DFT results

Calculations on Ni17O4(AsO6)2(AsO4)4 (P2/m) with r2SCAN+U yield a shear elastic modulus of 79 GPa and a modulus of elasticity in tension of 203 GPa.
Calculations on a Be-on-Al substitution in ordered In0.25Al0.75P (P-43m, #215) with the study of a defect (r2SCAN, against HSE06's band edges) yield a formation energy of the dopant with the Fermi level at midgap of 0.37 eV.
With HSE, we obtain for InSnTe (R-3m) a calculated E_g (direct) of 0.33 eV.
Calculations on Th(NO3)2(OH)2·2H2O (C2/c, #15) with HSE yield a calculated electronic band gap of 5.72 eV.